Calculated properties

crystal & symmetry & system & theory & remark & result \\
\hline
MgZnSe$_2$ & P$\bar{4}$m2, tetragonal & substitutional Pt impurity at the Zn site (Pt$_{\mathrm{Zn}}$), ordered phase of the alloy & r2SCAN+rVV10 with HSE06 band edges & such peaks were too low in GaN & emission peak energy for radiative hole capture in charge state -1 1.01 eV \\
V_O–H complex near the o-Hf$_{0.5}$Zr$_{0.5}$O$_2$(100)/a-SiO$_2$ interface & - & 1.8 Å from interface 2, on the orthorhombic Hf$_{0.5}$Zr$_{0.5}$O$_2$ side & DFT-HSE06 & one site in one model; the passivant doesn't stay bonded at the defect; its depth differs with its charge; not checked against measurements & detachment energy of hydrogen as a free atom, with the charge state staying at +2 2.39 eV; binding energy (positive if bound) relative to a free H atom (Fermi level at the VBM of orthorhombic Hf0.5Zr0.5O2) 5.94 eV; binding energy (positive if bound) relative to a free H atom (Fermi level at mid-gap of orthorhombic Hf0.5Zr0.5O2) 3.16 eV \\